AuZnBi (R-3m) | r2SCAN+rVV10 | absorption cross section per unit volume of a small sphere in water from 400 to 700 nm: 14 μm²/μm³ | absorption cross section per unit volume of a small sphere in water from 700 to 1350 nm: 2.1 μm²/μm³
RbTl4F5 (I4/m) | DFT-HSE06 | calculated minimum direct band gap: 3.77 eV | calculated band gap with SOC: 3.58 eV | calculated Eg^dir (with SOC): 3.58 eV